DFT results

When TiVMoCo in F-43m is calculated with PBEsol, the D(E) averaged from about 0.4 eV below to about 0.4 eV above EF is 0.816 states/eV per atom.
We ran PBEsol on a 2D sheet of SSeSn and found that its E_vac − E_CBM is 5.33 eV.
We ran HSE06 on ordered Na0.5Li0.5O(11-20) surface in #194 (thickness t = 6.6 Å) and found that its average distance from each atom to its closest neighbor is 1.784 Å, its film thickness (nucleus to nucleus) is 5.064 Å and its minimum distance between any two atoms is 1.488 Å.
When Br4Cl2PdTl2 in #139 is calculated with PBEsol (remark: doubtful: the cell and its end members may not have kept one structure), the formation energy referenced to the Fm-3m phases of PdTl2Cl6 and PdTl2Br6 is 1.099 meV/atom.
When AgIn2PSe2(100) surface in #119 (thickness t = 6.3 Å) is calculated with MACE-MPA-0 (machine-learned potential), the surface energy σ is 0.41 J/m^2.
When Br2CsF in #123 is calculated with r2SCAN+rVV10, the CBM effective mass is 0.40 m_e.
When a mercury dopant on a lithium site in BeLiSb in #36 (1 of 8 replaced) is calculated with r2SCAN, the ΔE_sub is 2.95 eV.
We ran PBEsol on Sn4Se3S2 in Cm and found that its formation energy is -0.40 eV per atom.
We ran LAK on ordered Sn0.25Ge0.5Si0.25S2 in #3 and found that its CBM effective mass is 1.08 m_e.
When Ti substituting for Y (site 3 of 3) in MgY2Zn3 in P-3m1 (1 in 12) is calculated with HSE06, the ΔE_sub is 1.14 eV.
We ran PBEsol on Cu2GePd6(10-10) surface in #189 (thickness t = 12.5 Å) and found that its D(E) averaged from about 0.2 eV below to about 0.2 eV above EF is 0.508 states/eV per atom.
When a 2D sheet of ordered WSe0.5Te1.5 in #11 (2-layer stack) is calculated with HSE06, the ionisation energy is 4.83 eV.